Calculated properties

non-crystalline SiO2 with an areal fluorine density of 4.1 atoms nm⁻², inhibitor layer of aniline (bound by aniline + F* → C6H6N* + HF), in-plane cell area 1.45 nm² by optB88-vdW//r²SCAN+rVV10 (remark: r2SCAN+rVV10 missed its lab check on layers' densities and losses; one patch of a glass that a learned potential made; the full layer is unfavourable at 200 °C and 100 Pa; the slab has a lower form; this layer may not form) => reaction energy per added molecule from 2.8 to 3.4 per nm² 0.32 eV, reaction energy per added molecule from 3.4 to 4.1 per nm² 0.92 eV
bare monoclinic WO3(001), ordered monolayer of the alcohol C10H5F17O (R-OH → RO* + H*, R = 1H,1H,2H,2H-perfluorodecyl, H* on a surface anion) by r²SCAN+rVV10 on rev-vdW-DF2 geometries (remark: not checked against measurements; a small difference, which magnifies errors; at one density or more, protons moved, so the layer isn't quite the equation's product) => differential reaction energy per molecule from 1.84 to 3.69 molecules/nm² (negative = favorable) -2.1 eV
amorphous Al2O3 with 7.2 OH per nm², inhibitor layer of iodoethane (bound by EtI + H* → C2H5* + HI), 1.11 nm² cell by rev-vdW-DF2//r²SCAN+rVV10 (remark: r2SCAN+rVV10 missed its lab check on layers' densities and losses; one patch of a glass that a learned potential made; the full layer is unfavourable at 200 °C and 100 Pa; the slab has a lower form) => reaction energy per added molecule from 3.6 to 4.5 per nm² 0.54 eV, reaction energy per added molecule from 4.5 to 5.4 per nm² 0.91 eV
a-HfO2 with an OH site density of 6.7 sites/nm², inhibitor layer of 2,2,6,6-tetramethyl-3,5-heptanedione (enol) (bound by Hthd + OH* → C11H19O2* + H2O), in-plane cell area 1.19 nm² by optB88-vdW//r²SCAN+rVV10 (remark: r2SCAN+rVV10 missed its lab check on layers' densities and losses; one patch of a glass that a learned potential made) => reaction energy per added molecule from 0 to 0.8 per nm² -0.99 eV, reaction energy per added molecule from 0.8 to 1.7 per nm² -1.06 eV, reaction energy per added molecule from 1.7 to 2.5 per nm² 1.71 eV
bare Ru(0001) surface, inhibitor layer of CF3C2H4SH (bound by CF3C2H4SH → C3H4SF3* + ½ H2), in-plane cell area 1.57 nm² by rev-vdW-DF2//r²SCAN+rVV10 (remark: r2SCAN+rVV10 missed its lab check on layers' densities and losses) => reaction energy per added molecule from 0 to 0.6 per nm² -2.43 eV, reaction energy per added molecule from 0.6 to 1.3 per nm² -2.39 eV, reaction energy per added molecule from 1.3 to 1.9 per nm² -2.34 eV, reaction energy per added molecule from 1.9 to 2.5 per nm² -2.39 eV, reaction energy per added molecule from 2.5 to 3.2 per nm² -2.32 eV, reaction energy per added molecule from 3.2 to 3.8 per nm² -2.41 eV
a-TiO2 with an OH site density of 4.1 sites/nm², inhibitor layer of butanethiol (bound by BuSH + OH* → C4H9S* + H2O), in-plane cell area 1.46 nm² by rev-vdW-DF2//r²SCAN+rVV10 (remark: r2SCAN+rVV10 missed its lab check on layers' densities and losses; one patch of a glass that a learned potential made; the full layer is unfavourable at 200 °C and 100 Pa) => reaction energy per added molecule from 2 to 2.7 per nm² 0.13 eV, reaction energy per added molecule from 2.7 to 3.4 per nm² 0.43 eV
pristine Co(0001), ordered monolayer of the alcohol C4H10O (R-OH → RO* + ½ H2, R = butyl) by r²SCAN+rVV10 on rev-vdW-DF2 geometries (remark: not checked against measurements; a small difference, which magnifies errors) => differential reaction energy per molecule from 3.81 to 4.76 molecules/nm² (negative = favorable) -0.2 eV, differential reaction energy per molecule from 4.76 to 5.44 molecules/nm² (negative = favorable) -0.9 eV
pristine W(110), ordered monolayer of the amine C12H27N (R-NH2 → RNH2*, R = dodecyl) by r²SCAN+rVV10 on rev-vdW-DF2 geometries (remark: not checked against measurements; a small difference, which magnifies errors) => differential reaction energy per molecule from 3.54 to 4.04 molecules/nm² (negative = favorable) -1.7 eV, differential reaction energy per molecule from 4.04 to 4.72 molecules/nm² (negative = favorable) -1.6 eV